α-cristobalite SiO2(101) with a single-silanol density of 4.9 nm⁻², band of the O-H stretch of OH bonded to Si (one mode per cell) at the reacting site after the step O-SiMe3* + BCl3 → O-BCl2* + SiMe3Cl (earlier: SiMe3(NMe2) binds at O-H and loses NMe2 as HNMe2), cell area 1.6 nm² by r2SCAN+rVV10 (remark: the product may have lower forms) -> mean bond length ⟨r⟩ of the stretching bonds 0.962 Å, interatomic force constant along the bond axis, from the Cartesian Hessian 49.7 eV/Å²